First-principles data

1. Ir4Ag3 (I4/mmm, tetragonal): DFT (r2SCAN) electronic DOS in a window of about ±0.2 eV centered on the Fermi energy 0.629 states/eV per atom
2. FeInPb (Ima2, orthorhombic): DFT (PBEsol) electronic DOS in a window of about ±0.2 eV centered on the Fermi energy 0.868 states/eV per atom, DOS spin polarization near EF -49.59 %, largest local spin magnetic moment μ_spin 2.189 Bohr magnetons
3. ScRuCuSn (F-43m, cubic): DFT (r2SCAN) electronic DOS in a window of about ±0.2 eV centered on the Fermi energy 0.651 states/eV per atom, Fermi velocity averaged over the Fermi surface 4.481 10⁵ m/s, Hill-averaged shear modulus GH 41.22 GPa, E_Hill 113.0 GPa, elastic modulus C11 169.8 GPa, elastic modulus C12 132.3 GPa
4. Pd3Si (Pm-3m, cubic): DFT (r2SCAN) electronic DOS in a window of about ±0.2 eV centered on the Fermi energy 0.281 states/eV per atom, Fermi velocity averaged over the Fermi surface 2.441 10⁵ m/s, Hill-averaged shear modulus GH 68.95 GPa, E_Hill 185.1 GPa, elastic modulus C11 261.3 GPa, elastic modulus C12 162.4 GPa
5. Au2GeTe3 (Imm2, orthorhombic): HLE17 electronic DOS in a window of about ±0.2 eV centered on the Fermi energy 0.237 states/eV per atom
6. TiMoSe4 (Cmm2), on the lattice of WMoSe4: vdW-DF-cx electronic DOS in a window of about ±0.2 eV centered on the Fermi energy 0.604 states/eV per atom
7. Cu6Se (R-3m, rhombohedral), in the unit cell of Pd6Se: DFT (PBEsol) electronic DOS in a window of about ±0.2 eV centered on the Fermi energy 0.258 states/eV per atom
8. ZrNi2P2 (I4/mmm, tetragonal): MS-PBEl electronic DOS in a window of about ±0.2 eV centered on the Fermi energy 0.326 states/eV per atom
9. Ti2SSeTe2 (R3m), on the lattice of Mo2SSeTe2: rVV10 electronic DOS in a window of about ±0.2 eV centered on the Fermi energy 0.834 states/eV per atom
10. ordered Ta0.5Nb0.5RuIr2 (Pmm2, orthorhombic): DFT (PBEsol) electronic DOS in a window of about ±0.2 eV centered on the Fermi energy 0.668 states/eV per atom
11. Ta3MoW2C3 (P3m1, trigonal): SCAN electronic DOS in a window of about ±0.2 eV centered on the Fermi energy 0.308 states/eV per atom
12. RuCo4Ni (P3m1, trigonal): DFT (LDA) electronic DOS in a window of about ±0.2 eV centered on the Fermi energy 1.087 states/eV per atom, DOS spin polarization near EF -27.33 %, largest local spin magnetic moment μ_spin 1.580 Bohr magnetons